Calculated properties

r²SCAN ΔSCF on r²SCAN+rVV10 geometries predicts that a C atom (in C6H20AlN3; bonded to 3 H and N; C-N 1.48 Å; one of 5 alike) of reacted Al(NMe2)3 (turned into C6H20AlN3 (with H2 from the slab, on O)) on (0001) surface of α-quartz (SiO2) with 9.7 geminal silanol groups per nm² (adsorbed at a surface density of 0.70 × 10¹⁴ per cm²) (remark: not checked against measurements; other products may be lower) has a core-level C 1s binding-energy shift (relative to C bonded to 3 H and N in gaseous Al(NMe2)3) of 1.21 eV, an initial-state part of the C 1s shift (relative to C bonded to 3 H and N in gaseous Al(NMe2)3) of 1.95 eV and a final-state (screening) part of the C 1s shift (relative to C bonded to 3 H and N in gaseous Al(NMe2)3) of -0.74 eV.